Crystal; Space group; Method; Remark; E − E(P-31m order, 67% unlike pairs) [meV/atom]
BiCd2AsS6; P-31c, #163; LDA; doubtful: it includes the strain energy of another functional's geometry; -2.424